Computed values

tetragonal CoNi₄Fe₃ in I4/mmm, tetragonal; rev-vdW-DF2 (remark: doubtful); theoretical band gap: 0.0 eV